DFT results

| Compound | Space group | System | Theory | Remark | Calculated bandgap energy [eV] |
|---|---|---|---|---|---|
| Ag5Cu4 | P31m, No. 157 | (10-10) surface plane, thickness t = 8.3 Å | r2SCAN+D3(BJ) | - | 0.00 |
| KNaTl2O2 | Cm | - | GGA-PBEsol | - | 0.94 |
| LaFe2Si | R-3m, No. 166 | (11-20) surface plane, thickness t = 4.0 Å | HSE06 hybrid DFT | - | 0.00 |
| Si2Te2I | P-1 | - | HSE06+D3 | doubtful: the cells may differ in a second way, such as a distortion that only some of them made, so their differences needn't come from the stated change | 2.03 |
| La2Cu2O5 | Pbam, No. 55 | (100) surface plane, thickness t = 8.1 Å | GGA-PBEsol | - | 0.00 |
| Nb2Co2In | P4/mbm, No. 127 | (100) surface plane, thickness t = 10.5 Å | HSE06 hybrid DFT | - | 0.00 |
| Ni2CuIn2 | P3m1, No. 156 | (11-20) surface plane, thickness t = 6.3 Å | HSE06 hybrid DFT | - | 0.00 |
| RuIn3 | - | slab model of the (100) surface, t ≈ 7 Å, outermost In atoms replaced with Ga | HSEsol+SOC | - | 0.00 |
| ordered CdS0.2Te0.4Se0.4 | Cm, No. 8 | - | HSE06 hybrid DFT | - | 0.00 |
| Mg6PtGa2 | P-62m, No. 189 | (10-10) surface plane, thickness t = 20.1 Å | r2SCAN meta-GGA | - | 0.00 |
| AgAl4 | I4/mmm, No. 139 | - | DFT-LDA | - | 0.00 |
| Hg2ZnO3 | Cmc2_1, No. 36 | (100) surface plane, thickness t = 10.5 Å | HISS | - | 1.97 |